Relaxed structures from a DFT study of Al(CH3)3 adsorbed on Al/Ni-terminated NiAl(110) precovered with 3.0 (EtCp) per nm²

They can include metastable forms and reference structures, such as a clean host or a free molecule. Learned potentials proposed many of the starting structures, and made any amorphous part.

A slab (Al57C38H54Ni56), relaxed in rev-vdW-DF2 with the first 56 atoms held:
205
Lattice="14.112 0 0 -4.704 11.6418 0 0 0 30" pbc="T T F"
Ni 0 0 6
Ni 7.056 0 6
Al 4.704 0.832 6
Al 11.76 0.832 6
Ni 2.352 1.663 6
Ni 9.408 1.663 6
Al 0 2.495 6
Al 7.056 2.495 6
Ni 4.704 3.326 6
Ni 11.76 3.326 6
Al 2.352 4.158 6
Al 9.408 4.158 6
Ni 0 4.989 6
Ni 7.056 4.989 6
Al -2.352 5.821 6
Al 4.704 5.821 6
Ni 2.352 6.652 6
Ni 9.408 6.652 6
Al 0 7.484 6
Al 7.056 7.484 6
Ni -2.352 8.316 6
Ni 4.704 8.316 6
Al 2.352 9.147 6
Al 9.408 9.147 6
Ni 0 9.979 6
Ni 7.056 9.979 6
Al -2.352 10.81 6
Al 4.704 10.81 6
Ni 3.528 0 8.037
Ni 10.584 0 8.037
Al 1.176 0.832 8.037
Al 8.232 0.832 8.037
Ni 5.88 1.663 8.037
Ni 12.936 1.663 8.037
Al 3.528 2.495 8.037
Al 10.584 2.495 8.037
Ni 1.176 3.326 8.037
Ni 8.232 3.326 8.037
Al -1.176 4.158 8.037
Al 5.88 4.158 8.037
Ni 3.528 4.989 8.037
Ni 10.584 4.989 8.037
Al 1.176 5.821 8.037
Al 8.232 5.821 8.037
Ni -1.176 6.652 8.037
Ni 5.88 6.652 8.037
Al 3.528 7.484 8.037
Al 10.584 7.484 8.037
Ni 1.176 8.316 8.037
Ni 8.232 8.316 8.037
Al -1.176 9.147 8.037
Al 5.88 9.147 8.037
Ni -3.528 9.979 8.037
Ni 3.528 9.979 8.037
Al 1.176 10.81 8.037
Al 8.232 10.81 8.037
Al 11.766 0.823 10.038
Ni 2.347 1.671 10.016
Ni 11.732 3.311 10.049
Al 9.427 4.177 10.042
Ni 9.427 6.648 10.026
Al 0.002 7.476 10.02
Ni -2.334 8.314 9.988
Ni 4.721 8.294 10.037
Al 2.34 9.126 10.035
Al -2.363 10.806 10.012
Al 4.714 10.809 10.027
Al 4.709 0.825 10.065
Ni 9.431 1.695 10.107
Al 7.073 2.449 10.13
Al 0.026 2.519 10.077
Ni 4.752 3.331 10.118
Al 2.363 4.141 10.147
Ni 7.032 4.936 10.11
Ni 0.044 4.999 10.105
Al 4.724 5.816 10.058
Al 11.755 5.816 10.053
Ni 2.348 6.59 10.066
Al 7.04 7.486 10.072
Al 9.409 9.153 10.06
Ni -0.008 9.974 10.054
Ni 7.09 9.991 10.092
Ni 2.338 11.612 10.143
Ni 9.385 11.636 10.076
Ni 12.932 1.642 11.94
Ni -1.147 6.663 11.929
Ni 1.119 8.249 11.946
Ni -3.493 10.007 11.941
Ni 3.543 9.982 11.925
Ni -1.24 11.589 11.932
Ni 10.599 0.001 11.952
Ni 8.377 3.372 12.023
Al -1.228 4.166 12.028
Al 8.197 5.915 12.005
Al 3.457 7.555 12.042
Ni 8.229 8.363 11.986
Al 1.182 0.827 12.098
Ni 5.848 1.485 12.093
Al 3.495 2.454 12.072
Ni 3.653 5.03 12.056
Ni 10.557 5.076 12.08
Ni 5.858 6.655 12.113
Al 10.619 7.547 12.092
Al 8.27 0.785 12.192
Ni 1.129 3.303 12.21
Al 5.97 4.022 12.243
Al -1.205 9.117 12.184
Al 5.866 9.184 12.15
Al 10.681 2.445 12.265
Al 1.206 5.819 12.35
Al 1.14 10.67 12.266
Al 8.213 10.853 12.451
H 8.477 3.523 13.884
C 9.582 3.703 13.936
H 3.716 5.203 13.877
C 4.85 5.242 13.883
C 10.006 5.088 14.161
H 9.264 5.891 14.246
C 5.816 0.626 14.317
H -0.254 3.096 14.301
C 0.696 3.639 14.336
C 5.52 6.466 14.294
H 5.021 7.434 14.345
C 7.151 1.132 14.441
H 4.904 1.21 14.406
H -0.164 5.725 14.433
H 9.825 10.435 14.39
H 7.383 2.185 14.522
C 5.574 4.15 14.529
C 0.734 5.104 14.498
H 8.384 8.189 14.45
C 8.736 10.418 14.527
C 1.17 10.857 14.607
C 10.457 2.874 14.741
H 5.131 3.166 14.663
C 7.998 0.046 14.794
H 2.578 8.4 14.768
C 8.041 9.169 14.787
H 0.299 10.231 14.801
H 1.219 1.066 14.884
H 10.372 1.795 14.866
C 2.512 10.522 14.926
H 9.073 0.088 14.956
H 2.95 1.298 15.002
C 1.769 3.107 15.125
C 11.092 5.045 15.08
C 6.552 6.098 15.205
H 13.041 0.829 15.338
H 4.098 9.161 15.275
C 8.044 11.425 15.296
C 1.987 1.653 15.415
C 11.352 3.72 15.448
C 6.565 4.717 15.39
C 1.818 5.39 15.363
C 3.004 9.197 15.407
H 11.595 5.923 15.486
C 6.959 9.444 15.614
C 2.451 4.186 15.717
H 2.126 6.385 15.678
H 7.192 6.791 15.747
H 8.11 3.33 16.041
H 6.233 8.727 15.996
C 6.968 10.835 15.955
H 3.334 4.106 16.353
H 12.609 2.298 16.475
H -0.928 3.965 16.536
C 7.356 4.017 16.458
C 12.277 3.34 16.571
H 10.579 0.865 16.775
C 1.936 1.321 16.911
H 5.929 2.421 16.915
C 2.649 8.925 16.877
H 7.931 4.779 17.01
H 1.558 8.894 17.019
H 5.113 10.935 17.024
C 6.087 11.451 17.004
H 2.049 0.238 17.069
H 3.067 7.961 17.208
H 0.976 1.633 17.35
C 6.466 3.232 17.431
H 2.74 1.831 17.463
H 3.05 9.711 17.534
C 11.591 3.522 17.936
H 5.719 3.891 17.9
H 10.681 2.907 18.008
H 11.294 4.57 18.085
H 7.071 2.775 18.228
H 12.391 0.249 18.424
C 6.721 11.363 18.402
H 6.908 10.315 18.679
H 12.266 3.235 18.756
H 10.769 0.169 19.164
H -2.733 10.955 19.861
H -1.074 11.48 20.244
H -2.95 7.505 20.655
C -2.012 11.098 20.68
H 2.298 0.269 21.314
C -3.032 8.006 21.635
H 10.044 8.375 21.697
Al -1.73 9.473 21.751
H 0.735 9.014 22.257
H -2.901 7.233 22.406
C -0.125 9.327 22.875
H 0.16 10.288 23.329
H -0.223 8.584 23.68
